Calculated properties

Compound, Symmetry, Case, Theory, Remark, Result
TiNbO4, I-4m2, -, SCAN, -, density of states within about 0.2 eV of the Fermi level 0.448 states/eV per atom; spin polarisation near the Fermi level 72.61 %; largest spin moment on one atom 0.463 μB
ordered PbS₀.₅Se₀.₅, P4/nmm, +1.5% isotropic strain within the (001) plane, LDA, -, "energy relative to the unstrained cell 5.566 meV/atom; mean in-plane stress, positive in tension 2.181 GPa"
WSiC₂, P6₃mc, -3% isotropic strain within the (0001) plane, MACE-MPA-0 (machine-learned potential), -, lowest optical phonon at the zone centre (negative if imaginary) 67.07 cm⁻¹
CaLa₂Cu₂O₆, I4/mmm, -, PBEsol, -, volume 12.5 Å³ per atom
Li3SbS4, P-43m, -, PBEsol+D3(BJ), -, bulk modulus 11 GPa
Hf₂TiSe₆, P-3m1, -, r²SCAN, -, theoretical band gap 0.15 eV
SrP₂V₂O₈, R-3, -, PBE+U, -, net magnetic moment 0.00 μB per atom
purple plague (AuAl2), Fm-3m, +1.6% uniaxial strain along [001], PBE, without LO-TO splitting, highest zone-center phonon frequency 255 cm⁻¹